Simulation summary

We ran DFT (r2SCAN) on Sr6AlIr2O12 [C2/m] and found that its elastic stiffness C46 is 0.0 GPa.

We ran DFT (r2SCAN) on ZnGa3Al12 [P4/mmm] and found that its elastic stiffness C11 is 122 GPa, its elastic stiffness C12 is 59.0 GPa, its elastic stiffness C13 is 68.9 GPa, its elastic stiffness C33 is 121 GPa, its elastic stiffness C44 is 31.0 GPa and its elastic stiffness C66 is 30.3 GPa.

We ran r2SCAN+U on CrV(P2O7)2 [P1] and found that its elastic stiffness C44 is 76.5 GPa, its elastic stiffness C55 is 68.5 GPa, its elastic stiffness C66 is 36.6 GPa, its elastic stiffness C14 is -4.2 GPa, its elastic stiffness C15 is -1.6 GPa and its elastic stiffness C16 is 23.1 GPa.

When ZrNb [Pmmn] is calculated with DFT (r2SCAN), the elastic stiffness C44 is 31.9 GPa, the elastic stiffness C55 is 15.6 GPa and the elastic stiffness C66 is 35.3 GPa.

When MnPd3Ga [C2/c] is calculated with DFT (r2SCAN), the elastic stiffness C46 is -18.0 GPa.

We ran DFT (r2SCAN) on BaRh2Si2 [P21/c] and found that its elastic stiffness C11 is 178 GPa, its elastic stiffness C12 is 91.3 GPa, its elastic stiffness C13 is 80.4 GPa, its elastic stiffness C22 is 134 GPa, its elastic stiffness C23 is 92.5 GPa and its elastic stiffness C33 is 158 GPa.

We ran DFT (r2SCAN) on Pd3Ge [Cmcm] and found that its elastic stiffness C44 is 52.1 GPa, its elastic stiffness C55 is 53.8 GPa and its elastic stiffness C66 is 67.2 GPa.

We ran DFT (r2SCAN) on MnCoAl12 [Amm2] and found that its elastic stiffness C44 is 72.8 GPa, its elastic stiffness C55 is 73.1 GPa and its elastic stiffness C66 is 41.3 GPa.

When ScPd2 [Pnma] is calculated with DFT (r2SCAN), the elastic stiffness C44 is 61.5 GPa, the elastic stiffness C55 is 32.7 GPa and the elastic stiffness C66 is 61.5 GPa.

We ran DFT (r2SCAN) on Cs2Mo3O10 [C2/c] and found that its elastic stiffness C11 is 27.9 GPa, its elastic stiffness C12 is 15.6 GPa, its elastic stiffness C13 is 19.3 GPa, its elastic stiffness C22 is 27.5 GPa, its elastic stiffness C23 is 14.9 GPa and its elastic stiffness C33 is 42.5 GPa.

When PtAuBi2 [P-3m1] is calculated with r2SCAN+rVV10, the elastic stiffness C11 is 125 GPa, the elastic stiffness C12 is 91.0 GPa, the elastic stiffness C13 is 77.1 GPa, the elastic stiffness C33 is 159 GPa, the elastic stiffness C44 is 22.7 GPa and the elastic stiffness C14 is 5.2 GPa.

When SnH6C2OSF2 [P-1] is calculated with r2SCAN+rVV10, the elastic stiffness C44 is 7.1 GPa, the elastic stiffness C55 is 11.0 GPa, the elastic stiffness C66 is 7.5 GPa, the elastic stiffness C14 is -0.9 GPa, the elastic stiffness C15 is -1.2 GPa and the elastic stiffness C16 is -0.4 GPa.